First-principles data

barium metagermanate (space group C2/c); r2SCAN shifted to the HSE06 gap; refractive index at long wavelengths: 1.76; electronic permittivity: 3.11; refractive index at 589 nm: 1.79; birefringence at long wavelengths: 0.034; birefringence at 589 nm: 0.036; Abbe number: 47 [observed: BaGeO3 (hexagonal): refractive index 1.678 (at 589 nm, least principal value)]
Fr3NaMn2Cl8 (space group P-3m1); r2SCAN+U+rVV10 shifted to the HSE06 gap; refractive index at long wavelengths: 1.66; electronic permittivity: 2.76; refractive index at 589 nm: 1.68; birefringence at long wavelengths: 0.028; birefringence at 589 nm: 0.030; Abbe number: 44
RbCaPS4 (space group P21/m); r2SCAN+rVV10 shifted to the HSE06 gap; refractive index at long wavelengths: 2.06; electronic permittivity: 4.23; refractive index at 589 nm: 2.12; birefringence at long wavelengths: 0.051; birefringence at 589 nm: 0.062; Abbe number: 23
RaPb2Se3 (space group Immm); r2SCAN+rVV10 shifted to the HSE06 gap; refractive index at long wavelengths: 3.13; electronic permittivity: 9.81; refractive index at 589 nm: 4.07; birefringence at long wavelengths: 0.185; birefringence at 589 nm: 1.052; onset of direct absorption at 1 per μm: 2.08 eV